Simulation summary

| formula | case | method | remark | Q_Bader of F (ground state) [e] | Bader charge on F in the core-hole state, including the charge of the hole [e] | adsorbate Bader electron gain in the core-hole state (overstates charge transfer) | peak-to-peak variation of the initial-state fluorine 1s shift among like atoms [eV] |
|---|---|---|---|---|---|---|---|
| amorphous HfO2 with 6.7 F per nm² | F atom (bonded to C; one of 6 alike) of intact adsorbed hexafluoroacetylacetone (enol), coverage 0.84 per nm² | r2SCAN on r2SCAN+rVV10 geometries | one small patch, and a learned potential made the glass; the surface is metastable, as it has a lower form; a bond of the surface opens | -0.66 | 0.08 | 0.18 | 0.36 |